## MgScHfTiO6 (space group R3)
r2SCAN results
density: 5.76 g/cm³
energy above competing phases: 55 meV/atom
cohesive energy: 6.82 eV/atom

## CFe3Mn (space group #221)
r2SCAN results
density: 6.80 g/cm³
energy above competing phases: 171 meV/atom
cohesive energy: 4.82 eV/atom
states at Fermi level: 0.88 per eV per atom

## Fe4Sb (space group #139)
r2SCAN results
bulk modulus: 133 GPa

## AgLaMgSe3 (space group #59)
r2SCAN+rVV10 results
density: 5.35 g/cm³
energy above competing phases: 72 meV/atom
cohesive energy: 4.33 eV/atom

## CuSi3 (space group Cmmm)
r2SCAN results
density: 3.48 g/cm³
energy above competing phases: 36 meV/atom
cohesive energy: 4.46 eV/atom
states at Fermi level: 0.09 per eV per atom

## FeSn2Zr (space group #59)
r2SCAN results
formation energy: -0.30 eV/atom

## MnNbO6P2 (space group #2)
r2SCAN+U+rVV10 results
volume: 12.3 Å³/atom

## Co2FeGe (space group #63)
r2SCAN results
volume: 11.7 Å³/atom